crystal & symmetry & system & functional & remark & result \\
\hline
diamond cubic Si & Fd-3m & N_i-Sb_Si associate, charge +1, spin 1/2, about Cs symmetry, nucleus: Si with 4 Si at 2.34 to 2.36 Å, 5.7 Å from the atom with the most spin, mean of 2 alike & hybrid DFT (HSE06) & sensitive to the k-mesh & net spin within the atom's Voronoi cell 0.012 electrons; l = 0 projected spin population in the atom's PAW sphere 0.001 electrons; integrated p spin density inside the atomic PAW sphere 0.003 electrons; atomic d spin population ρd (PAW sphere) 0.001 electrons \\
4H-SiC & - & V_C-Mg_Si associate, 4H polytype, charge -1, spin 1/2, on the hexagonal site of C and the quasi-cubic site of Si, about Cs symmetry, nucleus: Si with 4 C at 1.88 to 1.89 Å, 3.01 Å from the atom with the most spin & hybrid DFT (HSE06) & - & net spin within the atom's Voronoi cell 0.021 electrons; l = 0 projected spin population in the atom's PAW sphere 0.003 electrons; integrated p spin density inside the atomic PAW sphere 0.006 electrons; atomic d spin population ρd (PAW sphere) 0.004 electrons \\
monoclinic HfO2 & - & N_O-Mg_Hf associate, charge +2, spin 1/2, on the O site with 3 Hf at a mean 2.08 Å, about C1 symmetry, nucleus: Hf with 7 O at 2.03 to 2.44 Å, 3.51 Å from the atom with the most spin & DD-PBE0 on HSE06 geometries & - & net spin within the atom's Voronoi cell 0.004 electrons \\